Calculated properties

hybrid DFT (HSE06) predicts that Si3GeC6 in Cm, monoclinic has a calculated smallest valence-to-conduction band gap at the same k-point of 1.982 eV.

AM05 gives TaNbPd2 in P4/mmm, tetragonal a volume per atom of 16 A^3/atom.

DFT (r2SCAN) predicts that TiVB4 in P6/mmm, hexagonal has a density ρ of 4.841 g cm⁻³, a mean NN distance of 1.934 angstrom, a lattice constant a of 3.004 angstrom, a lattice parameter c of 6.235 angstrom and a mean distance d_avg of the 12 nearest atoms from the Ti site of 2.360 angstrom.

DFT (r2SCAN) predicts that La2Ag4ZnIn3 in Amm2, orthorhombic has a lattice constant a of 6.648 angstrom, a b lattice parameter of 6.728 angstrom, a lattice parameter c of 10.60 angstrom, a density ρ of 7.839 g cm⁻³, a mean NN distance of 2.797 angstrom and a shortest La–neighbor distance in the first coordination shell of 3.495 angstrom.

DFT (r2SCAN) predicts that ZrAg5 in P4/mmm, tetragonal has a heat of formation of 0.0 eV atom⁻¹.

vdW-DF-cx gives Al4AsSb3 in P3m1 (remark: doubtful: it includes the strain energy of another functional's geometry) a heat of formation of -0.2 eV atom⁻¹.

vdW-DF3-opt1 predicts that Zn2AsN3 in Cmc21, orthorhombic has a mh* (harmonic average over directions) of 0.913 m0.

DFT (r2SCAN) gives Zn3SSe2 in Imm2, orthorhombic a wavenumber of the lowest-lying optical phonon at the Brillouin zone centre (negative if imaginary) of 71.10 1/cm, an isotropic average of the lattice thermal conductivity tensor at 300 K of 17.17 W m-1 K-1 and a directionally averaged lattice thermal conductivity at 300 K without isotope scattering of 18.03 W m-1 K-1.

BEEF-vdW gives InAl4PSb4 in I-4, tetragonal a heat of formation of -0.2 eV atom⁻¹.

BLYP gives Ga3SbN3As in P3m1 a density of states within about 0.2 eV of the Fermi energy of 0.133 states/eV per atom.

vdW-DF3-opt2 gives SiSTe in R-3m, rhombohedral a density of states within about 0.2 eV of the Fermi energy of 0.379 states/eV per atom.

DFT (r2SCAN) predicts that KZn2BO3Cl2 in R32, rhombohedral (+1.5% biaxial strain in the (0001) plane, other dimensions held) has a wavenumber of the lowest-lying optical phonon at the Brillouin zone centre (negative if imaginary) of 46.66 1/cm.

TPSS gives KSbO2 in C2/c, monoclinic a calculated smallest valence-to-conduction band gap at the same k-point of 2.158 eV.

hybrid DFT (HSE06) gives Nb2PtPd in I4/mmm, tetragonal a calculated energy gap of 0.0 eV.

DFT-PBEsol predicts that RbCsZnO2 in I4mm, tetragonal has a volume per atom of 24 A^3/atom.

DFT-PBEsol gives CdZnTe2 in P-4m2 a volume per atom of 31 A^3/atom.

hybrid DFT (HSE06) predicts that SnHfO3 in R3m has a calculated energy gap of 3.7 eV.

HSE06+D3(BJ) gives CdNSe3 in R-3, rhombohedral a volume per atom of 20 A^3/atom.

DFT-PBEsol predicts that Hf2Ta3VC4 in C2, monoclinic (remark: doubtful: it relaxed to a cell whose proportions differ from the given one's by over 8%) has a volume per atom of 13 A^3/atom.

DFT-PBEsol predicts that Lu6As2PSb3 in C2/m, monoclinic (on the lattice of La6As2PSb3) has a mean NN distance of 3.067 angstrom and a mean distance d_avg of the 6 nearest atoms from the Lu site of 3.130 angstrom.

DFT (r2SCAN) gives Cu2CdGeS2Se2 in Fmm2, orthorhombic a mh* (harmonic average over directions) of 0.473 m0.

DFT-PBEsol predicts that Ga2AlSb3 in I-4m2, tetragonal has a volume per atom of 29 A^3/atom.

DFT-PBEsol predicts that Zr2NS in P63/mmc has a heat of formation of -1.8 eV atom⁻¹.

PET-MAD-S 1.6 (machine-learned potential) predicts that Au2MgSiTe4 in I-4, tetragonal has a volume per atom of 30 A^3/atom.